r2SCAN+rVV10 predicts that a free-standing (011) film of 8 cation layers cut from monoclinic (P21/c) HfO2 (with 1 × (3 O replaced by 2 N) on each face per 37 Å² cell) (remark: not checked against measurements) has a surface stress σ<sub>s</sub> parallel to the 5.09 Å side of the cell (+ tensile, − compressive) of -1.87 N/m, a transverse surface stress (90° to the 5.09 Å cell axis, tensile > 0) of 3.57 N/m and a magnitude of the surface stress f<sub>xy</sub> (x along the 5.09 Å cell edge) of 1.41 N/m.

LAK on r2SCAN geometries predicts that an In atom (bonded to 6 O at 2.17 to 2.38 Å) in a-In–Ga–Zn–O with cation ratio In:Ga:Zn = 5:1:6 (quenched sample no. 1, free of defects) (remark: such values missed their lab check, which had only other elements; a learned potential made the glass) has a ¹¹⁵In NQCC (C_Q) of -162 MHz.

r2SCAN on r2SCAN+rVV10 geometries gives a C atom (in C8H18N2W; bonded to 3 H and C; one of 6 alike) of the adsorbed product of the step O-H* + O-W(NtBu)2(NMe2)* → (O)2W(NtBu)2* + HNMe2 (earlier: W(NtBu)2(NMe2)2 binds at O-H and loses NMe2 as HNMe2) on SiO<sub>2</sub> (amorphous, 4.1 surface OH per nm²) (at a coverage of 0.69/nm²) (remark: one small patch, and a learned potential made the glass; the surface is metastable, as it has a lower form; the product may have lower forms) a ground-state q<sub>Bader</sub>(C) of -0.05 e, a Bader charge on C in the core-hole state, including the charge of the hole of -1.10 e, a Bader electrons gained by the adsorbate upon core-hole creation (overestimates the charge transfer) of 0.09 and an initial-state ΔBE(C 1s) range across like atoms (max − min) of 0.44 eV.

optB86b-vdW on r2SCAN geometries predicts that vacancy-mediated migration of W in TiC [Fm-3m] (substituting for Ti, as a complex with a vacant Ti site) (remark: not checked against measurements; a lower, disordered structure isn't counted) has a vacancy–solute binding energy, positive for attraction of -0.14 eV.

LAK on r2SCAN geometries gives a Zn atom (bonded to 5 O at 1.97 to 2.28 Å) in amorphous InGaZnO<sub>4</sub> cooled from the melt at 3 K/ps (quenched sample no. 3, free of defects) (remark: such values missed their lab check; a learned potential made the glass) a C_Q(⁶⁷Zn) of 18.4 MHz.

HSE06 + Boltzmann transport with a constant mean free path gives A15 CoV<sub>3</sub> (relaxed using the r2SCAN functional) (remark: the same calculation in r2SCAN missed its lab check) an effective carrier density derived from the magnitude of the averaged Hall coefficient at 295 K of 2.05 ×10²² cm⁻³ and a Hall-effect mobility at 295 K per nm of carrier mean free path of 1.89 cm² V⁻¹ s⁻¹.

transition-state theory on PBEsol with r2SCAN+rVV10's prefactor gives a single N atom adsorbed on Cu(100) (remark: the same calculation in r2SCAN+rVV10 missed its lab check on barriers) a rate constant k<sub>hop</sub>(25 °C) per path, easiest direction of 4.7e-17 s⁻¹, a rate constant k<sub>hop</sub>(100 °C) per path, easiest direction of 3.6e-11 s⁻¹, a rate constant k<sub>hop</sub>(250 °C) per path, easiest direction of 0.00018 s⁻¹ and a rate constant k<sub>hop</sub>(400 °C) per path, easiest direction of 0.96 s⁻¹.

DFT (r2SCAN) gives a Re-for-Si substitution (Re<sub>Si</sub>) in ordered Ge<sub>0.25</sub>Si<sub>0.75</sub> [P-4m2] (ordered alloy, 1c site with 4 Si nearest neighbors at an average distance of 2.36 Å) (remark: the spin is unsure) an unpaired electron count at charge 0 of 1, an unpaired electron count at charge -1 of 0.0 and a Re local moment for q = 0 (PAW sphere) of 0.76 Bohr magnetons.

DFT-PBEsol predicts that the P21/c monoclinic phase of HfO<sub>2</sub> with Si dopants occupying 6.25% of cation sites (+3% biaxial strain relative to the polar phase's (111) plane, lowest-energy orientation for this phase, one Hf<sub>30</sub>Si<sub>2</sub>O<sub>64</sub> SQS cell) (remark: not checked against measurements) has a shortest pseudocubic lattice parameter of 4.953 Å, an intermediate pseudocubic lattice parameter of 5.162 Å and a long-axis lattice parameter of the pseudocubic cell of 5.253 Å.

transition-state theory on rev-vdW-DF2//r2SCAN+rVV10 gives bis(ethylcyclopentadienyl)ruthenium adsorbed on a full inhibitor layer of (dimethylamino)trimethylsilane (bound by SiMe3(NMe2) → SiC5H14N* + ½ H2; 2.0 per nm²), less one molecule per cell, on bare W(110) (1.48 nm² cell) (remark: not checked against measurements; with estimated vibrations) an Arrhenius E<sub>a</sub> for molecular desorption at 250 °C of 1.41 eV, a log10 of the molecular desorption rate constant in s⁻¹ at 150 °C of 1.9, a log10 of the molecular desorption rate constant in s⁻¹ at 250 °C of 5.1 and a log10 of the molecular desorption rate constant in s⁻¹ at 350 °C of 7.3.

PBE0-D3(BJ) gives gaseous In(CF3)Cl2 a coordination bond length In-C, central atom to ligand of 2.210 Å, a coordination bond length In-Cl, central atom to ligand of 2.304 Å, an intrinsic atomic orbital (IAO) charge of the central In atom of 0.96 e and a q<sub>Bader</sub>(In), central atom of 1.51 e.

rev-vdW-DF2 gives cyclic CCCHCHCHCH adsorbed on the Mo(111) surface a nearest surface Mo distance from adsorbate C of 2.23 Å and a length of the longest C-C bond within the adsorbed species of 1.49 Å.

B2GP-PLYP-D3(BJ)//ωB97X-D3(BJ) gives the gas-phase dissociative electron attachment e⁻ + WO2Et2 → WO2Et + C2H5⁻ (remark: not checked against measurements) a minimum energy thermochemically required for the reaction at 0 K of 3.62 eV.

PBEsol ΔSCF on r2SCAN+rVV10 geometries predicts that a C atom (bonded to 2 H, C and Ga, and to Ni of the surface) of intact adsorbed GaEt3 on clean NiSi(010) surface (indexed in Pnma with b as the shortest axis) (at a coverage of 0.89/nm²) (remark: its lab check passed, but had no case like this; the thin slab distorts; the surface is metastable, as it has a lower form; partly dissociated, with a bond stretched by over 18%; at best metastable, as a reacted form is lower) has a C 1s core-level binding energy relative to E<sub>F</sub> (calibrated against one experimental peak) of 283.62 eV.

ωB97M-V/SMD//B3LYP-D4 gives Si–O bond scission in Si(CH<sub>3</sub>)(OH)<sub>2</sub>-OSi(OH)<sub>3</sub>, a molecular model of low-k organosilicate glass, via acidic hydrolysis with H<sub>3</sub>O⁺ in water (3 additional explicit water molecules, 1 M etchant, associative mechanism) (remark: this method missed its lab check; probably too high, as the hydronium must stay beside the bond) an electronic energy of the pre-reaction complex with respect to the separated reactants of -56.1 kJ/mol, an electronic energy of TS1 (Si–O bond formation and H transfer) relative to the separated reactants of 22.3 kJ/mol, an electronic energy of the intermediate (IM, adduct) relative to the separated-reactant asymptote of 17.8 kJ/mol, an electronic energy of TS2 (Si-O bond cleavage and H transfer) relative to the separated reactants of 23.6 kJ/mol and an electronic energy of the post-reaction complex with respect to the separated reactants of -31.3 kJ/mol.

r2SCAN+rVV10 predicts that the reaction Si-H* + RuCpEt(CO)2 → Si-Ru(C5H5)(CO)2* + C2H6 (RuCpEt(CO)2 = dicarbonyl(cyclopentadienyl)(ethyl)ruthenium) on silicon (100) surface, 2×1 dimer reconstruction, with one hydrogen atom on each dimer atom (supercell area of 1.18 nm²) has a d(Ru–Si) of the new bond in the product of 2.42 Å.

DFT (r2SCAN) gives LaRu2Si2 [I4/mmm] (r2SCAN structure) a v<sub>F</sub> (Fermi-surface average) of 6.02 ×10⁵ m/s.

PBEsol + Boltzmann transport with a constant mean free path gives Bi<sub>2</sub>AuLa [P4/nmm] (relaxed using the r2SCAN functional) (remark: the same calculation in r2SCAN missed its lab check; without dispersion, so weakly bound layers or chains may lie too far apart; may not be converged; so anisotropic that a polycrystal's value can lie far from the mean) an effective carrier density derived from the magnitude of the averaged Hall coefficient at 295 K of 6.97 ×10²² cm⁻³ and a Hall-effect mobility at 295 K per nm of carrier mean free path of 0.413 cm² V⁻¹ s⁻¹.

ωB97X-D3(BJ) gives gaseous [(AlF3)2]⁺ (doublet, cation of: aluminium trifluoride dimer) a net charge on each Al atom from Hirshfeld population analysis of 0.86 e, an algebraically smallest Hirshfeld charge of an individual fluorine atom of -0.23 e, a most positive stockholder (Hirshfeld) charge of any F atom of 0.00 e, a per-atom Al Hirshfeld spin population of 0.01, a lowest Hirshfeld spin population among the fluorine atoms of 0.00 and a highest fluorine atomic spin population (Hirshfeld) of 0.49.

ωB97M-V//ωB97X-D3(BJ) gives gaseous Co(MeCp)2⁻ (anion of: bis(methylcyclopentadienyl)cobalt) a spin multiplicity of the lowest electronic state of 3.

rev-vdW-DF2 predicts that one P atom filling a single Co vacancy 0.7 Å beneath the Si-terminated (111) facet of CoSi<sub>2</sub> (remark: this method missed its lab check on pure metals; the thin clean slab is slightly more stable with its upper planes slid) has a P_Co defect formation energy with chemical potentials from gas-phase PH<sub>3</sub> minus 3/2 H<sub>2</sub> for P and the ferromagnetic elemental solid for Co of 0.51 eV and a segregation energy E<sub>seg</sub> with respect to the same type of site at a depth of 3.8 Å (negative if this site is favoured) of -0.77 eV.

HSE06+rVV10 on r2SCAN+rVV10 geometries gives individual Ag atom on a free-standing 1H-MoSe<sub>2</sub> membrane with a defect cut from its upper face by removing one Mo and three Se atoms bonded to it (remark: the same calculation in r2SCAN+rVV10 missed its lab check) an E<sub>sheet</sub> + E<sub>free</sub> atom − E<sub>sheet</sub>+atom at the most stable site of 2.81 eV, a relative energy of the permeation transition state (reference: isolated atom) of -2.47 eV, a most favourable site energy, adatom on the perfect sheet taken as zero of -2.08 eV and a ΔE<sub>TS</sub> for passing through the sheet (ref. adatom on pristine sheet) of -1.74 eV.

r2SCAN+rVV10 gives a free-standing (111) film of 5 cation layers cut from monoclinic (P21/c) ZrO2 (at -3% biaxial strain, bare) (remark: not checked against measurements; the k-mesh can miss a band edge) an ionisation energy (mean of both faces) of 7.33 eV, an electron affinity χ (two-surface average) of 3.01 eV and a theoretical VBM–CBM gap (counting any surface states) of 4.3 eV.

hybrid DFT (HSE06) predicts that Co interstitial inside the layer of free-standing monolayer 2H-MoSe<sub>2</sub> (remark: the same atoms are lower as another defect; a hybrid suits the metal reservoir poorly; not checked against measurements) has a ΔH<sub>f</sub> for q = 0 with hcp Co as the reservoir of 3.16 eV.